Simulation summary

Crystal; System; Theory; Remark; Result
amorphous Al2O3 with one added Sc atom; mean over cells' lowest sites; r2SCAN+rVV10 on r2SCAN geometries; "not checked against measurements; a learned potential made the glass; charge or spin leaves the guest in some cells; an electronic state is unsure"; (+2/+1) charge transition level above the VBM 3.26 eV
CH3C(CH2)CH2 adsorbed on the Al/Ir-terminated IrAl(110) surface; -; RPBE//rev-vdW-DF2; the same calculation in rev-vdW-DF2 missed its lab check; formation energy with CH4(g) and H2(g) as reference states 3.90 eV
otherwise H-passivated GaN(0001) slab in which one Al replaces the nearest like top-layer atom not bonded to the reactive site; reaction CH3* + H* → CH4(g) (recombinative desorption) at two neighbouring top atoms (Ga-CH3 and Ga-H), H on three top atoms in four, 1.05 nm² cell; r2SCAN+rVV10; this method missed its lab check on barriers; "activation energy E_a 2.53 eV; reverse barrier from the adsorbed products 0.50 eV"
wurtzite GaN with Mg on 8.33% of the cation sites and Zr on 8.33% of the cation sites; (0001) film at -2% biaxial strain, one quasi-random Ga40Mg4Zr4N48 cell; LDA; not checked against measurements; open-circuit LA velocity along c, v_L^D 7.84 km/s
gas-phase dissociative electron attachment e⁻ + Ir(Me-amd)(C2H4)2 → Ir(C2H4)2 + Me-amd⁻; Me-amd: N,N'-dimethylacetamidinato; B2GP-PLYP-D3(BJ)//ωB97X-D3(BJ); not checked against measurements; thermochemical threshold at 0 K 2.03 eV
4H-SiC; point defect Pt_Si, on the hexagonal site of Si, net spin 2 μB at charge 0 and 3 μB at charge -1; HISS; "the spin is unsure; from an extrapolated curve; such barriers missed their lab check, and real ones can be far lower"; classical hole trapping barrier from configuration-coordinate potential energy curves, defect charge -1 before capture 2.38 eV
amorphous form of In2O3; In atom (bonded to 5 O at 2.08 to 2.21 Å) (the 2nd highest in coupling of 3 such), defect-free, quenched sample 1; LAK on r2SCAN geometries; "such values missed their lab check, which had only other elements; a learned potential made the glass"; ¹¹⁵In quadrupole coupling C_Q (eQV_zz/h) 149 MHz
atomic bromine overlayer on the molybdenum (110) surface; 1.12 nm² cell; r2SCAN+rVV10//rev-vdW-DF2; -; "average formation energy per adsorbate with respect to Br2 gas, 0.9 adsorbates/nm² -3.07 eV; average formation energy per adsorbate with respect to Br2 gas, 1.8 adsorbates/nm² -3.10 eV; average formation energy per adsorbate with respect to Br2 gas, 3.6 adsorbates/nm² -3.11 eV; average formation energy per adsorbate with respect to Br2 gas, 5.3 adsorbates/nm² -3.04 eV; average formation energy per adsorbate with respect to Br2 gas, 6.2 adsorbates/nm² -2.96 eV; average formation energy per adsorbate with respect to Br2 gas, 7.1 adsorbates/nm² -2.92 eV"
gaseous Si(OH)(OtBu)2; name: bis(tert-butoxo)(hydroxo)silicon; ωB97M-V without VV10//ωB97X-D3(BJ); -; net dipole moment 0.78 D
bare Pt(111); "reaction Ru(tmm)(CO)3 → Ru(tmm)(CO)2* + CO* (Ru(tmm)(CO)3 = tricarbonyl(trimethylenemethane)ruthenium) at a full inhibitor layer of (dimethylamino)trimethylsilane (bound by SiMe3(NMe2) → SiC5H14N* + ½ H2; 1.8 per nm²), less one molecule per cell,, 1.67 nm² cell, gas at 10 Pa"; transition-state theory on r2SCAN+rVV10; "not checked against measurements; the product can fall back, so it assumes a further step that takes 1 s; with estimated vibrations"; "log10 of the site-normalised net rate (s⁻¹) at 150 °C, parallel reactions not considered 1.2; log10 of the site-normalised net rate (s⁻¹) at 250 °C, parallel reactions not considered 1.3; log10 of the site-normalised net rate (s⁻¹) at 350 °C, parallel reactions not considered 1.3"
rupture of the silicon-silicon bond in SiH(OSiH3)(SiH3)-SiH3 (a molecular model of native oxide on Si) on attack by the HF2⁻ ion in water; 3 further explicit waters, etchant at 1 mol/L, associative path; r2SCAN-D4/SMD//B3LYP-D4; "this method missed its lab check; rough, as its top isn't a saddle"; "ΔG‡(25 °C, largest rise from reactants or any earlier minimum) 80.8 kJ mol⁻¹; lg(k/s⁻¹) per bond from Eyring theory at 25 °C and c(etchant) = 1 mol/L -1.4"
gaseous MgH(OiPr); name: hydrido(isopropoxo)magnesium; CCSD(T)//ωB97X-D3(BJ); not checked against measurements; "vertical IE 9.51 eV; AIE 9.01 eV; adiabatic electron affinity EA_ad 0.24 eV; E(neutral) − E(anion) at the anion's equilibrium geometry 0.83 eV"